Calculated properties

Calculations on an In atom (bonded to 6 O at 2.15 to 2.33 Å) in amorphous InGaZnO4 (cooled at 270 K/ps) (defect-free, quenched sample 1) with r2SCAN with semicore states (remark: such values missed their lab check, which had only other elements; a learned potential made the glass; the sign means little, as η is near 1) yield a quadrupole coupling C_Q of ¹¹⁵In of -165 MHz.

Calculations on the reaction SiCl4(g) + H* → SiCl3* + HCl(g) (exchange with a surface group; the two bonds swap partners) at a surface Si atom on H-covered Si(111) (1.15 nm² cell) with transition-state theory on HSE06-D3(BJ)//r2SCAN+rVV10 with a CCSD(T) cluster correction (remark: not checked against measurements) yield a log10 of the rate of crossing the barrier in s⁻¹ (from the gas at 1 Torr, per free site, 400 °C) of -17.0, a log10 of the rate of crossing the barrier in s⁻¹ (from the gas at 1 Torr, per free site, 600 °C) of -12.4, a log10 of the rate of crossing the barrier in s⁻¹ (from the gas at 1 Torr, per free site, 800 °C) of -9.5, a log10 of the rate of crossing the barrier in s⁻¹ (from the gas at 1 Torr, per free site, 1000 °C) of -7.5, a log10 of the rate constant of crossing the barrier in s⁻¹ (from the adsorbed state, 400 °C) of -8.8 and a log10 of the rate constant of crossing the barrier in s⁻¹ (from the adsorbed state, 600 °C) of -3.8.

With optB88-vdW//PBE0-D3(BJ), we obtain for the gas-phase reaction Al(CH3CH(CH2)CH3)2(MeCp) → Al(CH3CH(CH2)CH3)(MeCp) + CH3CH(CH2)CH3 (remark: not checked against measurements) a reaction enthalpy at 298 K of 288.9 kJ/mol.

Calculations on gaseous AlEtCl (name: chloro(ethyl)aluminium) with ωB97X-D3(BJ) yield a zero-point energy of 1.797 eV.

Calculations on the band of the umbrella of CH3 bonded to Si (2 modes per cell) at the reacting site after the step O-H* + SiMe3(NMe2) → O-SiMe2(NMe2)* + CH4 on amorphous SiO2 surface carrying 4.1 × 10¹⁴ OH/cm² (A_cell = 1.5 nm²) with rev-vdW-DF2 (remark: not checked against measurements; one small patch, and a learned potential made the glass; the product may have lower forms) yield an infrared intensity (per cell, field normal to the surface) of 27 km/mol.

Calculations on the reaction Ni* + SMe2(g) → Ni(SMe2)* at a top Ni atom (originally bonded to 5 Cl) on (10-14) NiCl2 (A = 1.44 nm² per surface cell) with r2SCAN+rVV10 (remark: not checked against measurements) yield a reaction energy of the ligand's uptake of -1.20 eV.

Calculations on Ta solute at the (21-31) twin boundary in hexagonal close-packed Ru (solute coverage of one atom per 0.93 nm²) with r²SCAN (remark: not checked against measurements; the host has moments that may be an artifact) yield a free-surface segregation energy from a substitutional site in bulk Ru (negative if bound) (solute at its most stable site on either fracture surface) of -0.54 eV.

With transition-state theory on r2SCAN+rVV10, we obtain for the reaction GaCl3 → GaCl2* + Cl* at a full inhibitor layer of butanethiol (bound by BuSH → C4H9S* + ½ H2; 5.9 per nm²), less one molecule per cell, on clean Mo(110) (surface cell area 1.54 nm², p = 10 Pa) (remark: not checked against measurements; from a constrained structure, not a true saddle; the inhibitors move aside, over an unknown barrier; the top may be a constrained point on the way into the layer; with estimated vibrations) a log10 of the reaction probability per collision (250 °C) of -0.7.